Relaxed structures from a DFT study of these cases:
- N on O's site with added H near the interface of amorphous Al2O3 on amorphous InGa3Zn2O8
- N on O's site near the interface of amorphous Al2O3 on amorphous InGa3Zn2O8

They can include metastable forms and reference structures, such as a clean host or a free molecule. Learned potentials proposed many of the starting structures, and made any amorphous part.

A periodic cell (Al52Ga30HIn10NO157Zn20, charge +5, net moment 1 μB), relaxed in r2SCAN:
271
Lattice="11 0 0 0 11 0 0 0 25.3497" pbc="T T T"
Ga 8.283 3.85 0.216
O 7.766 9.367 0.229
O 0.256 9.888 0.286
In 2.482 3.88 0.41
Zn 7.265 0.272 0.639
Zn 3.576 0.721 0.739
O 5.55 7.141 0.653
Ga 9.52 9.132 0.883
Ga 5.51 5.208 0.992
Ga 3.429 7.282 1
O 8.846 5.443 1.105
O 5.762 3.208 1.214
O 3.646 5.421 1.18
In 10.9 6.189 1.202
O 1.495 7.706 1.198
O 9.021 2.818 1.571
O 0.361 1.012 1.718
Zn 10.963 2.892 1.657
O 2.945 2.319 1.753
Zn 1.467 9.631 1.863
O 3.21 10.345 2.039
O 8.932 10.531 2.154
O 6.228 0.42 2.321
O 9.784 7.795 2.262
O 0.669 4.523 2.372
Zn 8.183 6.483 2.642
Ga 6.04 2.194 2.678
O 5.962 5.536 2.844
O 3.908 7.815 2.784
Ga 10.267 0.41 3.052
Zn 8.739 3.843 3.118
O 7.168 8.03 3.168
Ga 5.552 7.297 3.442
Ga 2.795 2.06 3.529
O 0.334 9.84 3.524
In 7.28 10.036 3.511
Ga 3.855 10.058 3.685
O 4.62 2.661 3.926
O 7.321 2.69 3.91
Ga 10.6 8.095 3.878
Zn 4.692 4.705 3.983
O 0.874 6.774 3.953
Ga 1.157 4.878 4.11
O 8.781 5.376 4.192
O 10.062 1.824 4.254
Zn 2.729 7.187 4.277
O 2.889 0.531 4.572
O 1.702 3.019 4.626
O 5.432 9.786 4.59
O 3.028 5.273 4.782
O 2.945 8.949 5.045
Zn 1.404 10.193 5.041
O 8.573 10.759 5.024
Ga 8.33 1.634 5.069
O 5.12 7.143 5.306
Ga 5.441 2.611 5.608
O 10.072 8.213 5.598
Zn 10.893 2.809 5.797
O 5.882 4.383 5.773
O 6.606 1.265 5.936
O 0.455 4.764 5.891
In 7.932 5.024 6.044
Ga 4.552 8.783 6.039
O 8.815 2.925 6.419
Zn 10.848 6.569 6.502
In 2.396 4.098 6.572
Zn 2.656 0.898 6.693
Zn 4.877 5.873 6.771
In 9.168 9.676 6.751
O 1.153 10.616 6.846
O 4.032 2.445 6.877
O 4.42 10.52 7.042
Ga 6.238 10.926 7.095
O 9.22 5.943 7.33
O 1.467 7.369 7.27
O 7.138 9.359 7.298
O 1.282 2.425 7.389
Ga 1.085 9.064 7.802
O 6.506 5.953 7.862
O 4.408 8.08 7.863
O 3.41 5.225 8.046
O 9.4 0.337 8.138
In 8.361 2.154 8.331
O 10.321 8.859 8.37
O 6.345 1.192 8.554
Ga 4.646 2.005 8.61
Zn 2.761 7.069 8.674
In 6.384 7.936 8.78
Ga 4.044 9.887 8.81
Zn 9.376 5.069 8.962
Ga 0.768 2.622 9.137
O 2.296 9.349 9.204
O 3.495 0.763 9.251
O 10.051 3.201 9.282
Ga 6.199 4.879 9.32
O 7.707 3.899 9.503
O 4.936 3.466 9.657
O 5.581 9.659 9.837
Ga 9.875 0.024 9.919
Ga 9.741 7.966 9.854
O 1.82 3.906 9.998
Ga 3.536 4.667 10.008
O 7.975 7.525 9.986
O 5.004 6.11 10.108
O 10.252 6.241 10.271
Zn 6.603 0.198 10.371
O 0.53 1.083 10.35
Zn 2.143 10.948 10.414
O 8.41 1.085 10.481
O 2.181 6.886 10.632
O 10.091 9.49 10.932
In 0.815 5.314 11.218
H 5.42 2.173 11.312
In 8.764 3.014 11.284
Zn 8.067 6.612 11.738
O 5.802 1.393 11.752
O 3.649 4.855 11.947
Ga 4.648 6.455 11.937
Ga 2.174 8.242 11.934
O 2.814 9.961 11.877
O 10.704 3.396 12.037
O 8.223 4.759 12.202
Ga 0.407 1.67 12.29
N 2.686 1.873 12.357
O 6.265 7.059 12.42
O 10.266 0.409 12.875
Ga 10.019 9.419 12.906
O 3.479 1.37 13.022
O 3.665 7.642 12.971
O 8.586 8.155 12.957
O 0.633 8.304 13.029
Zn 4.276 9.769 13.119
O 0.582 5.555 13.243
Ga 6.338 1.898 13.475
O 8.17 2.12 13.518
O 6.069 3.705 13.613
Zn 4.181 4.167 13.64
Ga 6.875 8.263 13.672
O 1.091 2.47 13.831
Al 7.844 4.206 13.83
O 6.142 10.03 13.76
Al 0.064 3.996 13.896
Al 0.66 7 14.258
Ga 9.362 0.811 14.639
O 9.463 4.064 14.666
O 9.651 9.939 14.695
O 7.482 5.67 14.809
O 3.392 9.326 14.818
O 5.44 1.377 15.036
O 4.23 5.722 14.985
Al 3.763 7.548 15.005
O 2.1 6.764 15.185
O 5.807 7.632 15.15
O 3.292 3.387 15.28
O 10.352 7.159 15.391
Al 6.225 10.816 15.397
O 0.883 4.195 15.592
Al 1.362 2.396 15.665
Al 2.538 5.057 15.72
Al 5.876 5.778 15.65
Al 2.244 10.233 15.697
O 10.454 1.868 15.84
Al 8.8 6.395 15.794
O 7.85 0.353 15.86
O 2.292 0.933 15.877
Al 4.727 2.694 16.106
Al 9.995 8.863 16.066
O 8.305 8.111 16.176
O 0.732 9.48 16.153
Al 9.65 3.445 16.414
O 5.79 4.09 16.441
O 5.652 9.712 16.615
Al 6.653 8.17 16.777
O 8.023 2.776 17.003
O 8.925 5.083 16.994
O 3.927 7.649 17.01
O 6.628 6.324 17.242
Al 7.25 4.337 17.427
O 2.868 10.163 17.439
Al 7.916 1.097 17.491
O 2.554 5.185 17.486
O 4.336 1.907 17.606
O 1.549 2.518 17.654
Al 4.312 9.238 17.655
Al 2.696 1.057 17.882
Al 1.086 9.521 17.914
Al 2.804 6.815 18.112
O 10.353 3.409 18.151
O 10.224 9.046 18.165
Al 1.217 4.259 18.33
O 6.53 0.496 18.383
O 9.404 0.738 18.397
O 1.435 7.88 18.351
O 0.961 0.181 18.549
Al 10.945 1.744 18.497
O 6.844 8.472 18.528
O 0.151 5.669 18.558
Al 9.488 4.991 18.951
Al 7.262 6.746 18.985
Al 10.754 7.349 19.022
O 7.511 4.697 19.133
O 9.009 6.791 19.095
Al 5.169 1.481 19.202
O 4.611 9.289 19.415
Al 9.506 10.236 19.366
O 3.402 0.869 19.595
Al 6.433 9.93 19.597
O 3.526 6.683 19.706
O 1.944 4.186 20.024
O 0.517 1.876 20.203
O 6.013 2.765 20.178
O 5.998 6.358 20.161
O 8.052 10.189 20.28
Al 1.046 0.145 20.48
O 2.139 9.717 20.548
O 5.603 0.319 20.622
Al 6.168 4.577 20.558
Al 4.897 7.719 20.575
O 9.844 4.654 20.67
O 0.17 7.435 20.734
Al 3.824 10.457 20.71
Al 2.996 5.42 20.811
O 10.523 10.287 20.764
Al 1.361 2.988 21.224
O 6.263 8.767 21.228
O 4.408 4.507 21.375
Al 1.737 8.128 21.523
Al 6.623 1.629 21.559
Al 0.101 5.758 21.58
O 3.65 8.225 21.807
O 8.3 2.307 21.946
O 1.877 6.236 21.896
Al 7.645 9.605 21.918
O 7.221 4.814 22.04
Al 8.883 4.146 22.087
O 2.725 2.394 22.231
O 1.044 0.399 22.275
O 0.519 3.981 22.378
O 3.913 10.896 22.523
Al 10.658 10.178 22.597
Al 4.17 3.313 22.659
O 9.124 9.039 22.724
O 7.037 0.094 22.777
O 9.829 5.917 22.842
O 5.64 2.36 22.871
O 0.864 8.822 23.029
Al 2.504 0.804 23.074
O 5.037 6.402 23.279
Al 6.589 5.737 23.418
Al 4.216 7.896 23.44
Al 9.288 7.428 23.53
Al 5.391 10.806 23.534
Al 8.713 1.676 23.568
O 10.031 0.514 23.908
O 9.312 3.542 23.898
Al 0.075 3.971 24.047
O 7.595 7.106 23.971
O 5.448 9.1 24.029
O 4.054 3.422 24.427
O 2.932 8.016 24.642
O 2.164 0.518 24.744
Al 5.724 2.584 24.771
O 6.637 4.561 24.799
Al 1.093 8.38 24.774
O 7.533 1.941 24.886
O 5.209 0.795 25.004
O 0.918 5.174 25.002
O 10.293 7.705 24.972
Al 6.598 8.167 25.022
O 0.615 2.61 25.051
Al 0.444 0.747 25.234

A periodic cell (Al52Ga30HIn10NO157Zn20, charge +6), relaxed in r2SCAN:
271
Lattice="11 0 0 0 11 0 0 0 25.3497" pbc="T T T"
O 7.791 9.371 0.238
Ga 8.284 3.913 0.268
O 0.259 9.902 0.34
In 2.484 3.897 0.429
O 5.552 7.126 0.611
Zn 7.374 0.299 0.702
Zn 3.571 0.747 0.777
Ga 9.527 9.154 0.918
Ga 5.516 5.22 1.004
Ga 3.426 7.287 1.002
O 8.834 5.526 1.083
O 5.77 3.234 1.238
O 3.651 5.428 1.201
In 10.89 6.224 1.204
O 1.504 7.733 1.211
O 8.986 2.885 1.632
Zn 10.939 2.935 1.713
O 0.315 1.051 1.787
O 2.922 2.348 1.776
Zn 1.428 9.64 1.952
O 3.154 10.397 2.078
O 8.919 10.585 2.154
O 6.22 0.449 2.296
O 9.788 7.833 2.291
O 0.645 4.591 2.381
Ga 6.018 2.203 2.696
Zn 8.18 6.489 2.681
O 3.911 7.844 2.746
O 5.97 5.582 2.846
Ga 10.21 0.469 3.139
O 7.166 8.073 3.165
Zn 8.718 3.801 3.254
Ga 5.544 7.349 3.429
In 7.247 10.084 3.514
Ga 2.74 2.116 3.553
O 0.299 9.912 3.63
Ga 3.8 10.192 3.727
O 4.59 2.674 3.929
Zn 4.666 4.712 3.918
Ga 10.562 8.161 3.923
O 7.242 2.671 4.003
O 0.876 6.884 3.989
Ga 1.135 4.988 4.107
O 8.76 5.396 4.238
Zn 2.75 7.275 4.249
O 9.992 1.958 4.28
O 2.8 0.609 4.625
O 1.652 3.12 4.609
O 5.4 9.922 4.566
O 3.041 5.348 4.749
O 2.927 9.034 5.043
O 8.585 10.842 4.967
Ga 8.312 1.7 5.206
Zn 1.366 10.21 5.19
O 5.072 7.292 5.277
Ga 5.485 2.661 5.585
O 9.934 8.242 5.618
O 5.88 4.445 5.729
Zn 10.805 2.968 5.842
O 0.45 4.898 5.886
Ga 4.557 8.942 6.028
O 6.643 1.369 6.139
In 7.924 5.151 6.122
O 8.81 3.046 6.515
In 2.381 4.104 6.495
Zn 10.802 6.652 6.527
Zn 4.818 5.908 6.59
In 9.056 9.742 6.712
Zn 2.696 0.978 6.752
O 4.019 2.547 6.831
O 4.434 10.64 7.04
O 1.213 10.701 7.006
Ga 6.236 0.046 7.318
O 7.045 9.412 7.269
O 1.173 2.567 7.383
O 9.242 6.021 7.443
O 1.241 7.653 7.369
O 6.466 6.184 7.631
O 3.323 5.369 7.893
O 4.224 8.284 7.857
O 9.097 0.455 8.029
Ga 0.976 9.275 8.094
Zn 2.712 7.142 8.416
In 8.255 2.318 8.485
Ga 4.619 2.192 8.608
O 10.157 9.167 8.557
O 6.258 1.322 8.745
In 6.267 8.039 8.743
Ga 3.95 10.007 8.814
O 3.411 0.896 9.035
Ga 0.637 2.716 9.119
Ga 6.18 5.097 9.089
Zn 9.283 5.141 9.089
O 4.867 3.801 9.37
O 7.622 4.107 9.356
O 10.002 3.346 9.632
O 2.179 9.585 9.611
Ga 9.775 10.971 9.738
Ga 3.467 4.902 9.846
O 5.525 9.787 9.759
O 5.038 6.398 9.867
Ga 9.502 8.037 9.915
O 0.312 1.069 10.014
O 1.769 4.027 9.968
O 7.783 7.455 10.024
O 2.049 7.044 10.337
Zn 2.105 0.545 10.365
O 10.086 6.36 10.422
O 8.358 1.074 10.51
Zn 6.474 0.309 10.555
O 9.834 9.53 10.997
In 0.843 5.542 11.081
Ga 2.032 8.608 11.405
O 4.132 2.628 11.472
In 9.282 2.553 11.631
Ga 4.67 6.907 11.608
N 3.09 2.04 11.676
Zn 8.14 6.33 11.719
O 3.575 5.351 11.76
O 3.82 8.508 11.965
O 8.537 4.449 12.249
O 1.915 10.638 12.164
O 5.562 0.522 12.252
O 6.229 6.84 12.526
O 0.069 2.807 12.734
H 2.746 10.663 12.658
O 2.582 2.225 12.825
O 0.705 8.313 12.819
Ga 9.948 9.305 12.873
O 10.232 0.356 12.951
O 8.708 7.807 13
Zn 4.868 9.806 12.989
Ga 0.896 1.099 13.092
Zn 4.478 4.354 13.083
O 0.447 5.571 13.083
Ga 6.255 1.676 13.465
O 6.083 3.508 13.521
O 8.138 2.034 13.685
Al 7.832 3.999 13.802
Ga 7.045 7.924 13.82
Al 10.958 4.111 13.885
O 6.531 9.708 14.013
Al 0.747 7.016 14.069
O 3.451 9.193 14.605
Ga 9.351 0.695 14.686
O 9.611 9.78 14.678
O 1.744 0.759 14.806
O 9.463 4.216 14.815
O 7.428 5.506 14.761
O 4.254 5.49 14.898
O 2.206 6.656 14.954
O 5.517 1.183 15.156
O 1.075 3.987 15.236
O 5.734 7.42 15.24
Al 3.816 7.488 15.176
O 10.459 7.019 15.294
Al 2.227 10.151 15.419
Al 6.397 10.659 15.503
O 3.262 3.078 15.55
Al 2.657 4.874 15.59
Al 8.933 6.092 15.622
O 10.486 1.885 15.737
Al 1.55 2.31 15.738
Al 5.867 5.582 15.657
O 7.985 0.244 16.005
Al 9.97 8.661 15.981
O 8.305 7.823 16.068
O 0.77 9.355 16.058
Al 4.793 2.507 16.192
Al 9.64 3.343 16.475
O 5.839 3.92 16.461
O 5.709 9.552 16.648
Al 6.678 7.978 16.803
O 3.785 7.685 17.011
O 8.074 2.707 17.127
O 8.944 5.011 17.074
O 2.96 10.411 17.111
O 6.568 6.152 17.301
O 2.444 5.16 17.372
O 1.635 2.201 17.54
Al 7.253 4.282 17.496
Al 7.974 1.027 17.593
Al 4.272 9.289 17.601
O 4.382 1.788 17.745
Al 0.982 9.465 17.802
O 10.564 3.348 18.092
Al 2.735 6.769 18.114
O 10.189 8.996 18.121
Al 2.795 0.955 18.16
O 6.574 0.398 18.421
O 9.495 0.696 18.448
Al 1.199 4.281 18.375
O 1.427 7.901 18.37
Al 0.044 1.635 18.499
O 6.893 8.355 18.532
O 1.049 0.031 18.599
O 0.147 5.676 18.592
Al 9.479 4.999 19.001
Al 7.264 6.655 19.039
Al 10.737 7.345 19.075
O 7.553 4.635 19.198
O 9.008 6.764 19.176
Al 5.248 1.377 19.31
O 4.595 9.246 19.358
Al 9.528 10.177 19.405
Al 6.454 9.821 19.594
O 3.516 6.604 19.673
O 3.438 0.774 19.778
O 1.966 4.122 20.008
O 0.63 1.805 20.173
O 6.079 2.679 20.233
O 5.979 6.262 20.176
O 8.069 10.112 20.29
Al 1.089 0.058 20.54
Al 6.182 4.496 20.615
Al 4.906 7.636 20.567
O 2.163 9.647 20.627
O 5.648 0.21 20.671
O 9.883 4.592 20.685
Al 3.021 5.361 20.819
O 0.182 7.405 20.771
O 10.546 10.238 20.792
Al 3.867 10.304 20.84
O 6.275 8.689 21.186
Al 1.381 2.933 21.258
O 4.416 4.424 21.371
Al 6.669 1.555 21.644
Al 0.122 5.725 21.615
Al 1.738 8.098 21.571
O 3.7 8.229 21.794
O 1.909 6.201 21.892
Al 7.63 9.556 21.94
O 8.339 2.271 22
Al 8.903 4.122 22.122
O 7.244 4.783 22.065
O 1.044 0.388 22.306
O 2.738 2.361 22.268
O 0.542 3.95 22.397
Al 10.653 10.168 22.649
O 3.921 10.857 22.601
Al 4.186 3.27 22.698
O 9.128 9.023 22.74
O 7.028 0.04 22.804
O 9.838 5.899 22.848
O 5.662 2.332 22.905
Al 2.506 0.777 23.123
O 0.87 8.812 23.06
O 5.045 6.376 23.199
Al 6.598 5.729 23.429
Al 4.249 7.873 23.451
Al 8.769 1.709 23.644
Al 9.304 7.415 23.552
Al 5.402 10.794 23.611
O 9.329 3.551 23.936
O 10.05 0.51 23.958
O 7.602 7.102 23.963
O 5.479 9.073 24.032
Al 0.094 3.97 24.078
O 4.068 3.424 24.452
O 2.944 7.998 24.63
O 2.15 0.523 24.789
Al 5.741 2.578 24.811
O 6.644 4.56 24.808
Al 1.107 8.398 24.813
O 7.55 1.935 24.921
O 5.191 0.81 25.04
O 0.93 5.193 25.003
O 10.309 7.72 24.983
Al 6.634 8.166 25.044
O 0.607 2.621 25.102
Al 0.445 0.76 25.312

A periodic cell (Al52Ga30HIn10NO157Zn20, charge +6), relaxed in r2SCAN:
271
Lattice="11 0 0 0 11 0 0 0 25.3497" pbc="T T T"
O 7.78 9.365 0.239
Ga 8.27 3.909 0.259
O 0.249 9.894 0.334
In 2.475 3.896 0.418
O 5.532 7.12 0.591
Zn 7.353 0.29 0.707
Zn 3.561 0.746 0.777
Ga 9.517 9.151 0.918
Ga 5.506 5.218 1.001
Ga 3.417 7.283 0.999
O 8.817 5.521 1.091
O 5.764 3.237 1.232
O 3.64 5.424 1.198
In 10.879 6.219 1.211
O 1.496 7.725 1.207
O 8.989 2.888 1.619
Zn 10.941 2.925 1.713
O 0.313 1.042 1.778
O 2.915 2.351 1.767
Zn 1.432 9.636 1.939
O 3.161 10.387 2.072
O 8.909 10.585 2.148
O 6.213 0.456 2.316
O 9.779 7.831 2.295
O 0.631 4.584 2.391
Ga 6.032 2.219 2.694
Zn 8.166 6.508 2.677
O 3.906 7.843 2.745
O 5.971 5.593 2.838
Ga 10.208 0.462 3.131
Zn 8.728 3.852 3.216
O 7.151 8.09 3.156
Ga 5.537 7.355 3.431
Ga 2.753 2.136 3.545
In 7.25 10.094 3.53
O 0.296 9.902 3.606
Ga 3.817 10.193 3.719
O 4.6 2.697 3.921
Zn 4.679 4.735 3.933
Ga 10.566 8.15 3.924
O 7.271 2.714 3.969
O 0.885 6.881 3.975
Ga 1.139 4.989 4.111
O 8.77 5.428 4.236
O 10.023 1.959 4.265
Zn 2.752 7.28 4.26
O 2.82 0.619 4.602
O 1.671 3.124 4.622
O 5.403 9.926 4.594
O 3.044 5.354 4.759
O 2.928 9.047 5.037
O 8.611 10.856 4.956
Ga 8.331 1.725 5.162
Zn 1.364 10.223 5.15
O 5.062 7.293 5.275
Ga 5.485 2.685 5.579
O 9.972 8.251 5.63
O 5.89 4.46 5.735
Zn 10.84 2.958 5.832
O 0.46 4.903 5.891
O 6.639 1.362 6.043
Ga 4.538 8.939 6.042
In 7.964 5.162 6.128
O 8.829 3.048 6.489
In 2.391 4.142 6.514
Zn 4.839 5.931 6.617
Zn 10.854 6.672 6.562
Zn 2.7 0.998 6.684
In 9.118 9.773 6.71
O 4.035 2.543 6.842
O 1.205 10.741 6.951
O 4.427 10.669 7.063
Ga 6.252 0.048 7.222
O 7.095 9.435 7.249
O 1.333 7.659 7.349
O 1.219 2.579 7.389
O 9.292 6.017 7.459
O 6.518 6.175 7.618
O 3.337 5.399 7.927
O 4.297 8.286 7.858
O 9.178 0.461 8.027
Ga 1.054 9.299 8.047
In 8.327 2.32 8.461
Zn 2.75 7.199 8.529
O 10.233 9.168 8.55
Ga 4.699 2.175 8.586
O 6.35 1.308 8.67
In 6.337 8.037 8.71
Ga 4.017 10.036 8.848
Ga 0.684 2.719 9.131
Ga 6.229 5.101 9.09
Zn 9.335 5.137 9.111
O 3.597 0.912 9.246
O 7.665 4.101 9.345
O 4.934 3.777 9.378
O 2.261 9.639 9.49
O 10.025 3.319 9.612
Ga 9.876 10.947 9.725
Ga 3.502 4.833 9.819
O 5.077 6.406 9.832
O 5.604 9.751 9.788
Ga 9.584 8.025 9.908
O 0.373 1.072 9.996
O 1.772 4.067 9.969
O 7.844 7.469 10.009
Zn 6.69 0.184 10.41
Zn 2.158 0.515 10.421
O 1.955 7.254 10.396
O 8.435 1.036 10.514
O 10.122 6.343 10.454
O 9.9 9.51 11
In 0.941 5.636 11.123
Ga 4.644 6.961 11.537
Ga 1.983 8.791 11.534
In 9.334 2.557 11.615
O 4.07 2.782 11.608
H 4.991 1.307 11.698
O 3.537 5.406 11.697
Zn 8.166 6.35 11.711
N 3.001 2.168 11.778
O 3.8 8.517 11.955
O 5.617 0.703 12.142
O 2.001 10.621 12.138
O 8.571 4.458 12.232
O 6.177 6.794 12.502
O 0.076 2.719 12.76
O 2.537 2.252 12.926
O 0.657 8.323 12.936
Ga 9.933 9.302 12.905
O 10.222 0.297 12.988
Ga 0.954 0.915 13.049
O 8.615 7.868 12.992
Zn 4.522 4.476 13.054
O 0.459 5.542 13.108
Zn 4.544 9.813 13.133
Ga 6.317 1.76 13.543
O 6.114 3.572 13.503
O 8.158 2.036 13.684
Ga 6.923 7.987 13.726
Al 7.874 4.037 13.79
Al 10.962 4.058 13.874
O 6.352 9.789 13.916
Al 0.722 6.984 14.117
Ga 9.366 0.672 14.706
O 3.395 9.129 14.664
O 9.553 9.761 14.725
O 1.721 0.721 14.836
O 9.463 4.18 14.808
O 7.438 5.51 14.766
O 4.245 5.483 14.904
O 2.182 6.613 15.001
O 5.466 1.194 15.121
Al 3.794 7.432 15.209
O 5.73 7.426 15.213
O 1.045 3.96 15.259
O 10.428 7.002 15.322
Al 2.174 10.12 15.435
Al 6.342 10.659 15.476
O 3.23 3.063 15.572
Al 2.632 4.84 15.609
Al 5.873 5.572 15.644
Al 1.508 2.276 15.742
Al 8.903 6.109 15.658
O 10.468 1.851 15.779
O 7.92 0.258 15.974
Al 9.949 8.647 16.015
O 8.301 7.818 16.136
O 0.732 9.33 16.088
Al 4.755 2.506 16.208
O 5.824 3.904 16.448
Al 9.623 3.329 16.475
O 5.68 9.544 16.627
Al 6.661 7.972 16.8
O 3.798 7.645 17.034
O 8.054 2.687 17.128
O 8.922 4.99 17.074
O 2.927 10.371 17.131
O 6.545 6.139 17.289
O 2.438 5.131 17.392
Al 7.235 4.258 17.494
Al 7.944 1.004 17.585
O 1.612 2.186 17.552
Al 4.257 9.265 17.609
O 4.361 1.756 17.744
Al 0.976 9.443 17.829
O 10.535 3.334 18.103
Al 2.729 6.74 18.133
Al 2.767 0.93 18.168
O 10.182 8.974 18.153
O 6.549 0.374 18.422
O 9.466 0.669 18.439
Al 1.18 4.257 18.381
O 1.42 7.872 18.378
Al 0.014 1.618 18.497
O 6.856 8.34 18.532
O 1.023 0.019 18.608
O 0.129 5.655 18.594
Al 9.461 4.976 19.002
Al 7.244 6.641 19.032
Al 10.718 7.323 19.079
O 7.531 4.614 19.194
O 8.986 6.742 19.174
Al 5.224 1.351 19.317
O 4.575 9.231 19.365
Al 9.509 10.161 19.413
Al 6.431 9.802 19.603
O 3.503 6.588 19.695
O 3.419 0.751 19.784
O 1.946 4.109 20.018
O 0.601 1.795 20.175
O 6.058 2.659 20.231
O 5.965 6.243 20.172
O 8.048 10.091 20.292
Al 1.063 0.051 20.546
Al 6.166 4.478 20.61
Al 4.895 7.611 20.588
O 2.127 9.632 20.62
O 5.633 0.19 20.679
O 9.864 4.579 20.69
Al 3.002 5.343 20.833
O 0.159 7.388 20.775
O 10.519 10.238 20.805
Al 3.839 10.269 20.85
O 6.262 8.668 21.195
Al 1.359 2.919 21.261
O 4.401 4.405 21.373
Al 6.655 1.538 21.639
Al 0.105 5.711 21.62
Al 1.713 8.087 21.571
O 3.683 8.252 21.791
O 1.894 6.197 21.9
Al 7.615 9.541 21.945
O 8.322 2.259 21.999
Al 8.883 4.107 22.123
O 7.225 4.769 22.062
O 1.028 0.378 22.312
O 2.72 2.349 22.268
O 0.531 3.945 22.4
O 3.905 10.849 22.606
Al 4.173 3.248 22.694
O 9.113 9.012 22.746
Al 10.634 10.16 22.655
O 7.023 0.031 22.807
O 5.646 2.306 22.904
O 9.824 5.887 22.856
Al 2.491 0.767 23.125
O 0.851 8.801 23.06
O 5.036 6.393 23.152
Al 6.579 5.729 23.416
Al 4.237 7.884 23.447
Al 8.749 1.695 23.642
Al 9.291 7.405 23.557
Al 5.391 10.798 23.61
O 9.314 3.54 23.932
O 10.034 0.501 23.96
O 7.587 7.097 23.961
O 5.469 9.076 24.032
Al 0.076 3.965 24.079
O 4.059 3.419 24.445
O 2.933 7.993 24.626
O 2.14 0.515 24.791
Al 5.73 2.573 24.81
O 6.629 4.561 24.796
Al 1.093 8.388 24.811
O 7.536 1.93 24.922
O 5.185 0.804 25.047
O 0.913 5.188 25.007
O 10.294 7.71 24.989
Al 6.623 8.165 25.039
O 0.6 2.615 25.095
Al 0.433 0.754 25.307
